Simulation summary

Formula	Space group	System	Functional	Work function φ [eV]
Pb3Y2O2	I4/mmm	(109) surface	r2SCAN meta-GGA	3.52
Ir3Os3Re	Pbcm	(001) surface	r2SCAN meta-GGA	5.47
Ti2ZrN	Cmmm	(021) surface	r2SCAN meta-GGA	3.39
KSi2	P-3m1	(0001) surface	r2SCAN meta-GGA	1.67